Crystal; Symmetry; System; Functional; WF [eV]
TaNbAsP; Imm2, No. 44; (010) slab, 10.2 Å thick; optB88-vdW; 4.51